Computed values

Formula  Symmetry  Case  Theory  Remark  Result
pyrite-type PdN$_{2}$  #205  -  vdW-DF3-opt1  -  theoretical E$_{LUMO}$ − E$_{HOMO}$ 0.106 eV
ordered Ga$_{0.5}$Al$_{0.5}$Sb  #122  (110) face, 17.4 Å slab  DFT-LDA  -  E$_{vac}$ − E$_{VBM}$ 4.79 eV
YPt$_{2}$Ge  #194  Al at the Pt position (Al$_{\mathrm{Pt}}$), substituted fraction x = 1/16  DFT (r2SCAN)  -  D(E) averaged from about 0.4 eV below to about 0.4 eV above E$_{F}$ 0.383 states/eV per atom
Pd$_{2}$Ag$_{5}$  #15  -  PET-OMat-S (machine-learned potential)  -  atomic volume 17.0 A^3/atom
ordered Hf$_{1.75}$Ti$_{1.25}$N$_{4}$  #6  -  DFT (r2SCAN)  -  atomic volume 11.2 A^3/atom
Hf$_{2}$TiTe$_{6}$  #12  -  optPBE-vdW  doubtful: it includes the strain energy of another functional's geometry  heat of formation -0.78 eV atom⁻¹
HfTiMo$_{2}$N$_{4}$  #12  (010) face, 7.2 Å slab  hybrid DFT (HSE06)  doubtful: it includes the strain energy of another functional's geometry  γ$_{surf}$ 2.43 J m⁻²
AgAl$_{3}$  #129  (100) face, 8.6 Å slab  DFT-LDA  -  D(E) averaged from about 0.2 eV below to about 0.2 eV above E$_{F}$ 0.392 states/eV per atom
TiW$_{3}$  #166  -  PET-MAD-S 1.6 (machine-learned potential)  -  heat of formation -0.11 eV atom⁻¹
NbCo7  Fm-3m  -  DFT (PBEsol)  -  D(E) averaged from about 0.4 eV below to about 0.4 eV above E$_{F}$ 1.216 states/eV per atom; degree of spin polarisation around E$_{F}$ -37.36 %; maximum atom-resolved spin moment 1.727 μ_B
HfGeO$_{4}$  #88  Zn at the Ge position (Zn$_{\mathrm{Ge}}$), substituted fraction x = 1/4  hybrid DFT (HSE06)  -  theoretical widest gap in the density of states around E$_{F}$ 4.060 eV; theoretical E$_{LUMO}$ − E$_{HOMO}$ 1.532 eV; net spin magnetization integrated over the cell 2 μ_B; maximum atom-resolved spin moment 0.684 μ_B
ordered Tl$_{8}$Al$_{0.5}$Ga$_{0.5}$  #12  -  DFT (PBEsol)  -  mean nearest-neighbour (NN) distance of aluminum for a coordination number of 8 3.177 Å; mean nearest-neighbour (NN) distance of gallium for a coordination number of 8 3.213 Å
ordered Hg$_{0.5}$Zn$_{0.5}$S  #26  -  DFT (PBEsol)  -  compression modulus 68 GPa
Ti$_{2}$Ta$_{3}$NbMn$_{6}$  #107  -  MACE-MPA-0 (machine-learned potential)  -  atomic volume 14.0 A^3/atom
purple plague (AuAl$_{2}$)  #225  Sn at the Al position (Sn$_{\mathrm{Al}}$), substituted fraction x = 1/16  PET-MAD-S 1.6 (machine-learned potential)  -  substitutional energy 0.81 eV
InCrS$_{3}$  -  neutral Cr-on-In antisite (Cr$_{\mathrm{In}}$) in a sheet, 20-atom host supercell  r²SCAN+rVV10  doubtful  E$_{vac}$ − E$_{VBM}$ 6.50 eV